DFT results

Calculations on a thin (0001)-oriented layer of Al$_2$O$_3$ (thickness ≈ 9 Å, In substituted for the outermost Al) with DFT-PBE yield an E$_{vac}$ − E$_{VBM}$ of 4.45 eV.
Calculations on neutral Ru on the Ni site (next to 5 Mo and 3 Si) in trigonal Mo$_3$RuNi$_2$Si$_3$ (P3m1, No. 156) (supercell of 36 atoms) with DFT-PBE yield a mean density of states in a window of roughly ±0.4 eV centred on E$_F$ of 0.458 states/eV per atom.
With r²SCAN+SOC, we obtain for the (110) surface of Th (Fm-3m) (10.5 Å film) (remark: doubtful: it includes the strain energy of another functional's geometry) a surface energy of 1.40 J/m2.
Calculations on a neutral S vacancy (site 2 of 3) in a sheet of W$_4$SeS$_7$ (36-atom supercell, referenced to the pure elements) with DFT-PBE (remark: doubtful: it includes the strain energy of another functional's geometry) yield a ΔE$_f$ of 2.84 eV.
Calculations on a (010) slab of monoclinic TiPtSi$_2$ (P2$_1$/m, No. 11) (3.7 Å thick layer) with DFT-PBEsol yield an electron work function of 4.56 eV.
With DFT-PBEsol, we obtain for a two-dimensional (2D) nanosheet of ScBi$_3$S$_2$Se$_2$Te$_2$ (remark: doubtful) an electron affinity χ of 4.81 eV.
With DFT (LDA), we obtain for a (001) slab of monoclinic SnGe$_2$O$_6$ (C2/c, No. 15) (5.3 Å thick layer) a calculated energy gap of 1.24 eV.
Calculations on a neutral Ga-on-Li antisite in LiGa (Fd-3m) (32-atom cell, Li-rich) with PET-OMat-S (machine-learned potential) yield a ΔE$_f$ of 2.02 eV.
Calculations on monoclinic Ta$_3$Nb$_3$C$_2$N$_4$ (Cm, No. 8) with DFT-PBE yield a mean atomic volume of 11.8 A^3/atom.
With optB88-vdW, we obtain for a neutral Se interstitial in BaCu2Se2 (I4/mmm) (25-atom cell, from the pure elements) a ΔE$_f$ of 1.26 eV.
Calculations on a (110) slab of tetragonal Ti$_2$AgCu (P4mm, No. 99) (4.5 Å thick layer) with PET-OMAD-S (machine-learned potential) yield a surface energy of 1.78 J/m2.
With DFT-PBEsol, we obtain for substitutional Au on the Mg site in rhombohedral MgMnO$_3$ (R$\bar{3}$, No. 148) (1/8 substitution) a cell parameter a of 4.949 Å, a c-axis lattice parameter of 13.82 Å and a ΔV/V (per-atom volumes) of 1.981 %.
With PBE+D3(BJ), we obtain for trigonal NbWS$_3$Se (P3m1, No. 156) a mean density of states in a window of roughly ±0.4 eV centred on E$_F$ of 0.376 states/eV per atom.
Calculations on a (11$\bar{2}$0) slab of wurtzite ZnSe (P6$_3$mc, No. 186) (7.9 Å thick layer) with PBE0@PBE yield an E$_{vac}$ − E$_{VBM}$ of 6.92 eV. As measured, ZnSe (phase not stated) has an ionisation energy of 6.82 eV (photothreshold).
Calculations on substitutional Bi on the Nb site (site 1 of 2) in hexagonal TaNb$_4$N$_5$ (P$\bar{6}$m2, No. 187) (Bi doping level: 25%) with DFT-PBE yield a mean density of states in a window of roughly ±0.4 eV centred on E$_F$ of 0.315 states/eV per atom.
Calculations on cubic Ac (Fm$\bar{3}$m, No. 225) with DFT-r2SCAN yield a bulk modulus B$_0$ of 22 GPa.
With DFT-PBE, we obtain for a (0001) slab of hexagonal GeO$_2$ (5.8 Å thick layer) a ⟨d$_{NN}$⟩ of 1.711 Å, a z$_{max}$ − z$_{min}$ of the slab's atomic positions of 5.107 Å and a shortest nearest-neighbor distance of 1.639 Å.
With PW91, we obtain for the (100) surface of Co2HfSi2 (I4/mmm) (7.4 Å film) (remark: doubtful: it includes the strain energy of another functional's geometry) a surface energy of 2.66 J/m2.
Calculations on a (100) film of RuNi (about 8 Å thick ({111} on the underlying cubic axes)) with DFT-PBEsol yield an electron work function of 5.14 eV.
Calculations on B1 AgCl with DFT-PBE yield an average high-frequency dielectric constant of 4.987, a directionally averaged long-wavelength refractive index of 2.233 and an extraordinary minus ordinary refractive index of 0.000. As measured, it has an electronic permittivity of 4.2 (rocksalt) and a refractive index of 2 (infrared).
With DFT-PBE, we obtain for rhombohedral Ga$_2$Al$_2$As$_3$Sb (R3m, No. 160) a frequency of the lowest Γ-point optical mode (negative values denote imaginary frequencies) of 44.74 1/cm.
Calculations on rhombohedral Zn$_2$SnSiO$_6$ (R$\bar{3}$, No. 148) with MACE-MPA-0 (machine-learned potential) yield a bulk modulus B$_0$ of 158 GPa.
Calculations on a (11$\bar{2}$0) slab of trigonal InGaAlAs$_3$ (P3m1, No. 156) (4.2 Å thick layer) with DFT (LDA) yield an electron affinity χ of 3.71 eV.
With PBE+D3(BJ), we obtain for a two-dimensional (2D) nanosheet of rhombohedral WSTe (R3m, No. 160) (4-layer slab) (remark: doubtful) an electron work function of 5.68 eV.